## Al₃IrZr₃Si₂ (space group P6̄2m)
DFT-r2SCAN results
unsigned quadrupole coupling constant (QCC) of Al: 7.80 MHz
highest Al NQR frequency: 2.21 MHz
main component Vzz of the EFG tensor at Si: -2.49 ×10²¹ V/m²
(Vxx − Vyy)/Vzz at the Si site: 0.00

## Na3ScSb2Se6 (space group C2/m)
r²SCAN+rVV10 results
unsigned quadrupole coupling constant (QCC) of Sb: 4.36 MHz
highest Sb NQR frequency: 1.22 MHz

## Ni₂ZrScSb₂ (space group I4̄2d)
DFT-r2SCAN results
unsigned quadrupole coupling constant (QCC) of Zr: 0.772 MHz
highest Zr NQR frequency: 0.232 MHz
main component Vzz of the EFG tensor at Ni: 1.01 ×10²¹ V/m²
(Vxx − Vyy)/Vzz at the Ni site: 0.98
unsigned quadrupole coupling constant (QCC) of Ni: 3.95 MHz
highest Ni NQR frequency: 2.27 MHz

## Mg₆La₂Ca (space group P6/mmm)
DFT-r2SCAN results
unsigned quadrupole coupling constant (QCC) of La: 87.4 MHz
highest La NQR frequency: 18.7 MHz
main component Vzz of the EFG tensor at Mg: 1.08 ×10²¹ V/m²
(Vxx − Vyy)/Vzz at the Mg site: 0.58
unsigned quadrupole coupling constant (QCC) of Mg: 5.19 MHz
highest Mg NQR frequency: 1.47 MHz

## NaLi2GdBi2 (space group P-3m1)
DFT-r2SCAN results
unsigned quadrupole coupling constant (QCC) of Li: 0.046 MHz
highest Li NQR frequency: 0.023 MHz
main component Vzz of the EFG tensor at Gd: -1.36 ×10²¹ V/m²
(Vxx − Vyy)/Vzz at the Gd site: 0.07
unsigned quadrupole coupling constant (QCC) of Gd: 41.7 MHz
highest Gd NQR frequency: 20.9 MHz

## NiCoCr₂Ta₂ (space group Amm2)
DFT-r2SCAN results
unsigned quadrupole coupling constant (QCC) of Ni: 4.48 MHz
highest Ni NQR frequency: 2.32 MHz

## Cu₂YAs₂O₄Se₂ (space group C2/m)
DFT-r2SCAN results
unsigned quadrupole coupling constant (QCC) of O: 5.04 MHz
highest O NQR frequency: 1.44 MHz
main component Vzz of the EFG tensor at Se: 3.81 ×10²¹ V/m²
(Vxx − Vyy)/Vzz at the Se site: 0.94

## TaSb₃S₈ (space group R3̄m)
r²SCAN+rVV10 results
unsigned quadrupole coupling constant (QCC) of Sb: 42.6 MHz
highest Sb NQR frequency: 12.3 MHz

## BaMg₂P₂O₈ (space group R3̄)
DFT-r2SCAN results
unsigned quadrupole coupling constant (QCC) of Mg: 1.17 MHz
highest Mg NQR frequency: 0.351 MHz
main component Vzz of the EFG tensor at P: -2.75 ×10²¹ V/m²
(Vxx − Vyy)/Vzz at the P site: 0.00

## Cu₄Zr₃Ge₂ (space group P6̄2m)
DFT-r2SCAN results
unsigned quadrupole coupling constant (QCC) of Ge: 24.3 MHz
highest Ge NQR frequency: 4.06 MHz

## BaMnAl4 (space group Pmma)
DFT-r2SCAN results
unsigned quadrupole coupling constant (QCC) of Mn: 36.2 MHz
highest Mn NQR frequency: 9.89 MHz

## Ni₄Zr₂HfSi₄ (space group Immm)
DFT-r2SCAN results
unsigned quadrupole coupling constant (QCC) of Zr: 17.4 MHz
highest Zr NQR frequency: 4.69 MHz
main component Vzz of the EFG tensor at Ni: -1.70 ×10²¹ V/m²
(Vxx − Vyy)/Vzz at the Ni site: 0.88
unsigned quadrupole coupling constant (QCC) of Ni: 6.65 MHz
highest Ni NQR frequency: 3.73 MHz

## Ba2Bi2O2Se3 (space group C2/m)
r²SCAN+rVV10 results
unsigned quadrupole coupling constant (QCC) of Bi: 374 MHz
highest Bi NQR frequency: 62.3 MHz
main component Vzz of the EFG tensor at O: 8.35 ×10²¹ V/m²
(Vxx − Vyy)/Vzz at the O site: 0.03
unsigned quadrupole coupling constant (QCC) of O: 5.17 MHz
highest O NQR frequency: 1.55 MHz

## CrRuZn (space group I4mm)
DFT-r2SCAN results
unsigned quadrupole coupling constant (QCC) of Ru: 52.1 MHz
highest Ru NQR frequency: 15.6 MHz
main component Vzz of the EFG tensor at Zn: -2.58 ×10²¹ V/m²
(Vxx − Vyy)/Vzz at the Zn site: 0.00
unsigned quadrupole coupling constant (QCC) of Zn: 7.62 MHz
highest Zn NQR frequency: 2.29 MHz

## AlPt₆Ba₂Si (space group R3̄m)
DFT-r2SCAN results
unsigned quadrupole coupling constant (QCC) of Al: 16.4 MHz
highest Al NQR frequency: 4.93 MHz
main component Vzz of the EFG tensor at Si: 4.24 ×10²¹ V/m²
(Vxx − Vyy)/Vzz at the Si site: 0.00

## InZnBa₆ (space group I4/mmm)
DFT-r2SCAN results
unsigned quadrupole coupling constant (QCC) of In: 34.0 MHz
highest In NQR frequency: 5.67 MHz